Calculated properties

Compound, Symmetry, Case, Method, Remark, Result, experimental value
BeSnP2, I-42d, -, PET-MAD-S 1.6 (machine-learned potential), -, elastic constant C44 62.61 GPa; Poisson's ratio (Hill average) 0.230; longitudinal speed of sound in a polycrystal 5.930 km/s; transverse speed of sound in a polycrystal 3.514 km/s; elastic Debye temperature 427.2 K, -
tetragonal Pb4HfZrTi2O12, No. 107, -, PBE, doubtful: it includes the strain energy of another functional's geometry, energy of mixing from Pb2ZrTiO6 and Pb2HfTiO6 in the P4mm structure 0.783 meV/atom, -
NaMo3S3, P63/m, "Cd substituting for Na, 1 in 4", LDA, doubtful: it includes the strain energy of another functional's geometry, substitution energy 2.13 eV, -
orthorhombic Pb3CdS4, No. 47, "Sb substituting for Pb (Sb_Pb) (site 2 of 2), 16.7% Sb-doped", PW91, -, calculated widest gap near the Fermi level 0.219 eV; calculated gap between filled and empty levels 0.000 eV, -
monoclinic RuNiGe2(100) slab, No. 4, thickness t = 9.5 Å, PBE+rVV10L, doubtful: it includes the strain energy of another functional's geometry, surface energy 1.72 J/m2, -
cubic ordered Sn0.75Si0.25C, No. 215, -, PBE+D3, -, calculated widest gap near the Fermi level 1.589 eV; calculated gap between filled and empty levels 1.589 eV, -
tetragonal nickel cobalt sulfide (NiCo2S4), No. 141, "Si substituting for Co (Si_Co), sublattice concentration 1/8", PBE, -, density of states within about 0.4 eV of the Fermi level 0.575 states/eV per atom, -
rhombohedral Au6CdZrS6, No. 146, -, WC, -, energy of formation -0.28 eV/atom, -
Pb2SnS2Se, P3m1, "(11-20) surface, 4.3 Å film", r2SCAN, doubtful: it includes the strain energy of another functional's geometry, surface energy 0.19 J/m2, -
Ga5P3As2, R3m, -, PBEsol, -, bulk modulus 79 GPa, -
cubic niobium carbide (NbC), No. 216, "(110) facet, thickness t = 5.1 Å", PW91, doubtful: it includes the strain energy of another functional's geometry, surface energy 1.94 J/m2, NbC (Fm-3m): mean surface energy 2.35 J/m²
rhombohedral lithium niobate(11-20) slab, No. 161, thickness t = 5.1 Å, SevenNet-0 (machine-learned potential), -, surface energy 0.76 J/m2, -
hexagonal W3ZrS8, No. 187, "Cl substituting for S (Cl_S) (site 1 of 4), sublattice concentration 1/24", optB88-vdW, doubtful: it includes the strain energy of another functional's geometry, substitution energy 1.29 eV, -
ScAlN2, P4/mmm, "(110) surface, 19.3 Å film", PET-OMAD-S (machine-learned potential), -, surface energy 1.14 J/m2, -
BaThBr6, Pmma, "neutral Br vacancy (7-fold site), 32-atom cell", rVV10, -, net spin moment of the cell 1 μB; largest spin moment on one atom 0.266 μB, -
Zr2S2SeTe, -, 2D sheet, PBE, -, calculated gap between filled and empty levels 0.017 eV, -
cubic magnesium phosphide (Mg3P2), No. 224, -, revPBE+D3, -, calculated smallest direct gap 1.239 eV, Mg3P2 (Ia-3): band gap 1.6 eV (approximate value)
monoclinic ordered In0.25Al0.75As(010) slab, No. 8, thickness t = 10.2 Å, PBEsol, -, electron affinity 3.97 eV, -
orthorhombic WMo2(100) slab, No. 69, thickness t = 4.7 Å, PET-OMAD-S (machine-learned potential), -, surface energy 3.83 J/m2, -
cubic BeCo2Si, No. 225, -, AM05, -, density of states within about 0.2 eV of the Fermi level 0.391 states/eV per atom; mean Fermi velocity 3.364 10⁵ m/s, -
alpha-PbO2-type germanium dioxide, No. 60, "N substituting for O (N_O), sublattice concentration 1/16", PBEsol, -, net spin moment of the cell 0.999 μB; largest spin moment on one atom 0.550 μB, -
rhombohedral ordered Ga0.6Al0.4P(11-20) slab, No. 160, thickness t = 7.8 Å, PBEsol, -, ionization energy 5.55 eV, -
monoclinic NaInSeTe(100) slab, No. 12, thickness t = 12.0 Å, HSE06@PBE, -, calculated band gap 2.41 eV, -
Pb2STe, R-3m, "neutral Li interstitial, 28-atom cell", PBEsol, -, largest shift of a host atom 0.277 Å, -
orthorhombic Ge2SiC, No. 31, -, optB86b-vdW, -, density of states within about 0.2 eV of the Fermi level 0.241 states/eV per atom, -
tetragonal SrMg2Ag, No. 123, -, PBEsol, -, density of states within about 0.4 eV of the Fermi level 0.577 states/eV per atom, -
orthorhombic Al2Cu, No. 63, "neutral Cu-site vacancy (V_Cu), cell size N_atoms = 36", PBEsol, -, density of states within about 0.4 eV of the Fermi level 0.340 states/eV per atom, -
orthorhombic ordered Mg0.25Zn0.75O, No. 36, -, PBEsol, -, energy of formation -1.78 eV/atom, -
In3AlN4, Pm, -, PBE, -, elastic Debye temperature 441.0 K, -
monoclinic SnGeSeTe, No. 6, -, GLLB-SC, -, calculated band gap 0.95 eV, -
monoclinic BiSbSeTe2, No. 11, "2D sheet, 2-layer-thick film", r²SCAN+rVV10, -, ionization energy 5.13 eV, -
wurtzite gallium phosphide(11-20) slab, -, thickness t = 5.8 Å, PBEsol+D3(BJ), -, ionization energy 5.69 eV, GaP (F-43m): ionisation energy 5.86 eV